First-principles data

When cubic perovskite BaMoO3 (Pm-3m, #221) (under uniaxial strain of -0.5% in the [001] direction) is calculated with PBEsol, the near-Fermi-level density of states (DOS, window half-width ≈ 0.2 eV) is 0.365 states/eV per atom, the E_strain is 0.170 meV/atom and the tension-positive uniaxial stress is -1.065 GPa. When layered perovskite Sr2VO4 (+2.4% (100) biaxial strain) is calculated with PBEsol, the near-Fermi-level density of states (DOS, window half-width ≈ 0.2 eV) is 0.326 states/eV per atom, the spin polarisation in the vicinity of the Fermi level is 83.12 %, the largest on-site spin moment is 0.633 μB, the E_strain is 12.66 meV/atom and the average in-plane stress (tensile positive) is 6.283 GPa.